Computed values

formula	symmetry	case	theory	remark	result
Al(CH3CH(CH2)CH3)2(Me-amd) adsorbed on Al/Ni-terminated NiAl(110)	-	Me-amd: N,N'-dimethylacetamidinate	rev-vdW-DF2	-	minimum adsorbate–surface Al–Ni distance 2.73 angstrom; minimum Al-Al bond length between adsorbate and surface 2.91 angstrom; minimum adsorbate–surface N–Al distance 2.01 angstrom; d_max(Al-C) within the adsorbate 2.03 angstrom; max. C-C bond length (adsorbate) 1.54 angstrom; d_max(C-N) within the adsorbate 1.48 angstrom
monoclinic HfO2(-111) hydroxylated to 2.3 bridged and 2.3 terminal OH groups/nm²	-	Si atom (bonded to 3 H and N, and to O of the surface) of intact adsorbed SiH3(NiPr2), adsorbed at an areal density of 0.76/nm²	r2SCAN on r2SCAN+rVV10 geometries	-	ground-state QTAIM charge of Si 2.87 e; Bader charge on Si in the core-hole state, including the charge of the hole 2.35 e; increase in the adsorbate's Bader electron population with the core hole (an overestimate of the charge transfer) 0.33
amorphous InGaZnO4 quenched at 270 K/ps	-	Zn atom (neighbours O at 1.89, 1.90, 1.95 and 2.27 Å; nearest metal Zn at 2.97 Å; 2.9 Å from the defect) at interstitial H (charge +1; as a hydroxyl; nearest metals Ga at 2.4 Å, Zn at 2.5 Å, Zn at 2.6 Å, In at 2.9 Å and Zn at 2.9 Å)	LAK ΔSCF on r2SCAN geometries	not checked against measurements; a learned potential made the glass; includes a lasting rearrangement of the glass; without the cell's charged background, about 0.2 eV higher per unit of positive charge	Zn 2p chemical shift in binding energy, referenced to the average of all Zn sites in the defect-free film 0.20 eV
reaction CN* → C* + N* on Mo/Si-terminated tetragonal MoSi2(110)	-	-	optB88-vdW//rev-vdW-DF2	the same calculation in rev-vdW-DF2 missed its lab check	transition-state energy relative to the adsorbed reactant 1.35 eV
gas-phase reaction Ti(C5Me5)(OiPr)3 → Ti(C5Me5)H(OiPr)2 + Me2CO	-	-	ωB97M-V//PBE0-D3(BJ)	not checked against measurements	enthalpy change of the reaction at 298 K 180.5 kJ/mol; Gibbs free energy of reaction at 298 K and 1 bar 123 kJ/mol; Gibbs free energy of reaction at 500 K and 1 bar 82 kJ/mol; Gibbs free energy of reaction at 700 K and 1 bar 41 kJ/mol
transformation of SiF3(OSiH3) plus NH3 into SiF3(NH2) plus SiH3(OH) under aqueous conditions	-	1 M in pure H2O, no dissociation, no explicit solvent waters	LC-ωPBE-D3(BJ)/SMD//B3LYP-D4	checked against only a few measurements	Gibbs free energy of reaction at 25 °C 30.8 kJ/mol
Zr5Pb3Te	P63/mcm	after r2SCAN structural relaxation	HSE06 + Boltzmann transport with a constant mean free path	the same calculation in r2SCAN missed its lab check	single-band carrier concentration at 295 K from the absolute value of the mean RH 1.14 ×10²² cm⁻³; μ_Hall/ℓ (T = 295 K, MFP ℓ in nm) 1.18 cm2/V·s
reaction Al(CH3CH(CH2)CH3)(iPr-amd)* → Al(iPr-amd)* + CH3CH(CH2)CH3* on Al-terminated θ-CuAl2(001)	-	iPr-amd: N,N'-diisopropylacetamidinate	r2SCAN+rVV10//rev-vdW-DF2	this method puts whole depositions too far uphill	ΔE_rxn (species adsorbed separately) 0.21 eV
TiN	Fm-3m	in tension along [210], other stresses relaxed	r²SCAN	this method missed its lab check; in r2SCAN an instability sets in before the peak	ideal strength in tension (first peak of the true stress vs. strain curve) 37.5 GPa; ideal strength to Young's modulus ratio 0.073
gaseous Ni(OMe)2	-	name: dimethoxonickel	r2SCAN-D4//ωB97X-D3(BJ)	the singlet is spin-contaminated, so the true gap is probably about twice this	E(singlet) − E(triplet) 0.42 eV
dissociative electron attachment to gas-phase Mo(PF3)4 producing Mo(PF3)3⁻ and PF3	-	-	B2GP-PLYP-D3(BJ)//ωB97X-D3(BJ)	not checked against measurements	0 K thermochemical threshold energy -0.10 eV
PF2O adsorbed on Ru(0001)	-	-	RPBE//rev-vdW-DF2	the same calculation in rev-vdW-DF2 missed its lab check	formation energy with H2O(g), PH3(g), HF(g) and H2(g) as reference species -1.99 eV
clean (110) surface of tungsten	-	Hf atom (in C10H10Hf; bonded to 8 C, and to 4 W of the surface) of reacted HfCp2Me2 (split into C10H10Hf (on W) and 2 × CH3 (on W)), adsorbed at an areal density of 0.88/nm²	r2SCAN ΔSCF on r2SCAN+rVV10 geometries	not checked against measurements; other products may be lower; less sure for a transition metal in a compound	core-level Hf 4f7/2 binding-energy shift (relative to Hf bonded to 12 C in gaseous HfCp2Me2, after adding the adsorbate-free surface's work function) -1.25 eV; initial-state part of the Hf 4f7/2 shift (relative to Hf bonded to 12 C in gaseous HfCp2Me2, after adding the adsorbate-free surface's work function) 1.59 eV; final-state (screening) part of the Hf 4f7/2 shift (relative to Hf bonded to 12 C in gaseous HfCp2Me2, after adding the adsorbate-free surface's work function) -2.84 eV
α-PbO2-type (TiO2)_16 cell with 1 × Mg_Ti and 1 × V_O	-	lowest-energy configuration found, zero stress	GGA-PBEsol	the same calculation in r2SCAN+rVV10 missed its lab check; these methods wrongly put other TiO2 phases below rutile; the α-PbO2-type cell's phonons weren't tested	energy difference ΔE relative to the rutile structure 7.0 meV per formula unit
SiC	P63mc	P on Si's site at the single Shockley stacking fault (3,1) on (0001), 4H polytype, Zhdanov numbers counted towards the Si face, charge +1	PBEsol on rescaled r2SCAN geometries (VASP)	not checked against measurements; uncertain by about 0.005 eV from the potential step across the fault	energy change on moving the guest from a bulk cubic site on its lower-energy side of the polar fault to the site nearest the fault plane (negative if bound) 0.039 eV; energy change on moving the guest from a bulk cubic site on its lower-energy side of the polar fault to the lowest-energy site near the fault (negative if bound) -0.001 eV
gas-phase reaction SiFI3 → SiFI + I2	-	-	r2SCAN+rVV10//PBE0-D3(BJ)	not checked against measurements	molar reaction enthalpy at 298 K 298.3 kJ/mol